[SevenNet-l3i5 (machine-learned potential)] hexagonal LaY₃ in P-6m2 (remark: without LO-TO splitting): maximum zone-center phonon frequency (no LO-TO splitting) = 103 cm-1